DFT results

Calculations on tetragonal MgRh4Ge6 in I-42m with r2SCAN yield a Rh 4d contribution to N(EF) in states per eV per Rh atom of 0.14, a Ge 4s contribution to N(EF) in states per eV per Ge atom of 0.021 and a Ge 4p contribution to N(EF) in states per eV per Ge atom of 0.12.
With r2SCAN, we obtain for rhombohedral Ti2SnS in R3m a Ti 3d contribution to N(EF) in states per eV per Ti atom of 0.96, a Sn 5s contribution to N(EF) in states per eV per Sn atom of 0.020, a Sn 5p contribution to N(EF) in states per eV per Sn atom of 0.23 and a S 3p contribution to N(EF) in states per eV per S atom of 0.049.
With r2SCAN, we obtain for orthorhombic MnRh2As in Immm a Mn 3d contribution to N(EF) in states per eV per Mn atom of 0.21, a Rh 4d contribution to N(EF) in states per eV per Rh atom of 0.35, an As 4s contribution to N(EF) in states per eV per As atom of 0.061 and an As 4p contribution to N(EF) in states per eV per As atom of 0.19.
Calculations on tetragonal TiV2Mo in P4/mmm with r2SCAN yield a Ti 3d contribution to N(EF) in states per eV per Ti atom of 1.01, a V 3d contribution to N(EF) in states per eV per V atom of 1.05 and a Mo 4d contribution to N(EF) in states per eV per Mo atom of 0.51.
Calculations on Ti6VAl3 in P21/m with r2SCAN yield a Ti 3d contribution to N(EF) in states per eV per Ti atom of 0.88, a V 3d contribution to N(EF) in states per eV per V atom of 0.50 and an Al 3p contribution to N(EF) in states per eV per Al atom of 0.20.
Calculations on orthorhombic Ca2Au4Al3 in Cmce with r2SCAN yield a Ca 3d contribution to N(EF) in states per eV per Ca atom of 0.37, an Au 5d contribution to N(EF) in states per eV per Au atom of 0.073 and an Al 3p contribution to N(EF) in states per eV per Al atom of 0.45.
Calculations on monoclinic Ta4Nb3W2 in C2/m with r2SCAN yield a Ta 5d contribution to N(EF) in states per eV per Ta atom of 0.98, a Nb 4d contribution to N(EF) in states per eV per Nb atom of 0.94 and a W 5d contribution to N(EF) in states per eV per W atom of 0.64.
Calculations on LaPtIn in Pnma with r2SCAN yield a La 5d contribution to N(EF) in states per eV per La atom of 0.68, a La 4f contribution to N(EF) in states per eV per La atom of 0.081, a Pt 5d contribution to N(EF) in states per eV per Pt atom of 0.15, an In 5s contribution to N(EF) in states per eV per In atom of 0.048 and an In 5p contribution to N(EF) in states per eV per In atom of 0.38.
Calculations on cubic Co4AlS8 in F-43m with r2SCAN yield a Co 3d contribution to N(EF) in states per eV per Co atom of 1.09, an Al 3p contribution to N(EF) in states per eV per Al atom of 0.015 and a S 3p contribution to N(EF) in states per eV per S atom of 0.57.
Calculations on tetragonal Pd12Pt3Au in P4/mmm with r2SCAN yield a Pd 4d contribution to N(EF) in states per eV per Pd atom of 1.29, a Pt 5d contribution to N(EF) in states per eV per Pt atom of 1.46 and an Au 5d contribution to N(EF) in states per eV per Au atom of 0.34.
Calculations on orthorhombic SrCoGe2 in Cmcm with r2SCAN yield a Sr 4d contribution to N(EF) in states per eV per Sr atom of 0.27, a Co 3d contribution to N(EF) in states per eV per Co atom of 0.96, a Ge 4s contribution to N(EF) in states per eV per Ge atom of 0.034 and a Ge 4p contribution to N(EF) in states per eV per Ge atom of 0.27.
With r2SCAN, we obtain for Ba2Rh5Sb4 in Fmmm a Ba 5d contribution to N(EF) in states per eV per Ba atom of 0.39, a Rh 4d contribution to N(EF) in states per eV per Rh atom of 0.62, a Sb 5s contribution to N(EF) in states per eV per Sb atom of 0.030 and a Sb 5p contribution to N(EF) in states per eV per Sb atom of 0.45.
Calculations on monoclinic GaSn4 in C2/m with r2SCAN yield a Ga 4s contribution to N(EF) in states per eV per Ga atom of 0.099, a Ga 4p contribution to N(EF) in states per eV per Ga atom of 0.28, a Sn 5s contribution to N(EF) in states per eV per Sn atom of 0.078 and a Sn 5p contribution to N(EF) in states per eV per Sn atom of 0.41.
With r²SCAN+U, we obtain for triclinic BiCuIrO5 in P-1 a Bi 6s contribution to N(EF) in states per eV per Bi atom of 0.12, a Bi 6p contribution to N(EF) in states per eV per Bi atom of 0.054, a Cu 3d contribution to N(EF) in states per eV per Cu atom of 0.047, an Ir 5d contribution to N(EF) in states per eV per Ir atom of 0.83 and an O 2p contribution to N(EF) in states per eV per O atom of 0.20.
With r2SCAN, we obtain for cubic Ba2B12H12 in Fm-3 a Ba 5d contribution to N(EF) in states per eV per Ba atom of 2.50, a B 2p contribution to N(EF) in states per eV per B atom of 0.32 and a H 1s contribution to N(EF) in states per eV per H atom of 0.033.
With r2SCAN, we obtain for orthorhombic LaPd4Al in Cmmm a La 5d contribution to N(EF) in states per eV per La atom of 0.39, a La 4f contribution to N(EF) in states per eV per La atom of 0.046, a Pd 4d contribution to N(EF) in states per eV per Pd atom of 0.12 and an Al 3p contribution to N(EF) in states per eV per Al atom of 0.40.
With r2SCAN, we obtain for La2YPt2 in P4/mbm a La 5d contribution to N(EF) in states per eV per La atom of 1.28, a La 4f contribution to N(EF) in states per eV per La atom of 0.14, an Y 4d contribution to N(EF) in states per eV per Y atom of 1.32 and a Pt 5d contribution to N(EF) in states per eV per Pt atom of 0.17.
With r2SCAN, we obtain for tetragonal La11In6Si4 in I4/mmm a La 5d contribution to N(EF) in states per eV per La atom of 0.71, a La 4f contribution to N(EF) in states per eV per La atom of 0.066, an In 5s contribution to N(EF) in states per eV per In atom of 0.029, an In 5p contribution to N(EF) in states per eV per In atom of 0.60 and a Si 3p contribution to N(EF) in states per eV per Si atom of 0.22.
Calculations on orthorhombic Pt2AuIn in Pmmm with r2SCAN yield a Pt 5d contribution to N(EF) in states per eV per Pt atom of 0.20, an Au 5d contribution to N(EF) in states per eV per Au atom of 0.10, an In 5s contribution to N(EF) in states per eV per In atom of 0.040 and an In 5p contribution to N(EF) in states per eV per In atom of 0.19.
Calculations on tetragonal Ca2RhN2 in I4/mmm with r2SCAN yield a Ca 3d contribution to N(EF) in states per eV per Ca atom of 0.20, a Rh 4d contribution to N(EF) in states per eV per Rh atom of 1.14 and a N 2p contribution to N(EF) in states per eV per N atom of 0.54.
Calculations on Ca2Pt7ZnP3 in I-4m2 with r2SCAN yield a Ca 3d contribution to N(EF) in states per eV per Ca atom of 0.14, a Pt 5d contribution to N(EF) in states per eV per Pt atom of 0.25, a Zn 3d contribution to N(EF) in states per eV per Zn atom of 0.005 and a P 3p contribution to N(EF) in states per eV per P atom of 0.33.
Calculations on CuZn5 in Amm2 with r2SCAN yield a Cu 3d contribution to N(EF) in states per eV per Cu atom of 0.048 and a Zn 3d contribution to N(EF) in states per eV per Zn atom of 0.004.
With r2SCAN, we obtain for cubic PaAs in Fm-3m a Pa 6d contribution to N(EF) in states per eV per Pa atom of 0.25, a Pa 5f contribution to N(EF) in states per eV per Pa atom of 1.33, an As 4s contribution to N(EF) in states per eV per As atom of 0.004 and an As 4p contribution to N(EF) in states per eV per As atom of 0.022.
Calculations on orthorhombic YbMn2 in Ama2 with r2SCAN yield an Yb 5d contribution to N(EF) in states per eV per Yb atom of 0.80, an Yb 4f contribution to N(EF) in states per eV per Yb atom of 0.82 and a Mn 3d contribution to N(EF) in states per eV per Mn atom of 0.51.
Calculations on tetragonal La5Si2B8 in P4/mbm with r2SCAN yield a La 5d contribution to N(EF) in states per eV per La atom of 0.52, a La 4f contribution to N(EF) in states per eV per La atom of 0.084, a Si 3p contribution to N(EF) in states per eV per Si atom of 0.42 and a B 2p contribution to N(EF) in states per eV per B atom of 0.15.
With r2SCAN, we obtain for Cr3AlC2 in P63/mmc a Cr 3d contribution to N(EF) in states per eV per Cr atom of 0.95, an Al 3p contribution to N(EF) in states per eV per Al atom of 0.13 and a C 2p contribution to N(EF) in states per eV per C atom of 0.21.
Calculations on cubic MgZrRhZn in F-43m with r2SCAN yield a Zr 4d contribution to N(EF) in states per eV per Zr atom of 1.39, a Rh 4d contribution to N(EF) in states per eV per Rh atom of 0.45 and a Zn 3d contribution to N(EF) in states per eV per Zn atom of 0.025.
With r2SCAN, we obtain for orthorhombic SrCa5Au6 in Cmmm a Sr 4d contribution to N(EF) in states per eV per Sr atom of 0.93, a Ca 3d contribution to N(EF) in states per eV per Ca atom of 0.67 and an Au 5d contribution to N(EF) in states per eV per Au atom of 0.050.
Calculations on HfNi6Sn in P4/mmm with r2SCAN yield a Hf 5d contribution to N(EF) in states per eV per Hf atom of 0.10, a Ni 3d contribution to N(EF) in states per eV per Ni atom of 0.22, a Sn 5s contribution to N(EF) in states per eV per Sn atom of 0.020 and a Sn 5p contribution to N(EF) in states per eV per Sn atom of 0.21.
Calculations on SrMgAg2Sn2 in P-3m1 with r2SCAN yield a Sr 4d contribution to N(EF) in states per eV per Sr atom of 0.48, an Ag 4d contribution to N(EF) in states per eV per Ag atom of 0.080, a Sn 5s contribution to N(EF) in states per eV per Sn atom of 0.020 and a Sn 5p contribution to N(EF) in states per eV per Sn atom of 0.81.
With r2SCAN, we obtain for monoclinic Pd7Bi2Te2 in C2/m a Pd 4d contribution to N(EF) in states per eV per Pd atom of 0.19, a Bi 6s contribution to N(EF) in states per eV per Bi atom of 0.025, a Bi 6p contribution to N(EF) in states per eV per Bi atom of 0.34, a Te 5s contribution to N(EF) in states per eV per Te atom of 0.041 and a Te 5p contribution to N(EF) in states per eV per Te atom of 0.25.
With r²SCAN+U+rVV10, we obtain for trigonal K3NaMn2Cl9 in P-3m1 a Mn 3d contribution to N(EF) in states per eV per Mn atom of 0.36 and a Cl 3p contribution to N(EF) in states per eV per Cl atom of 0.14.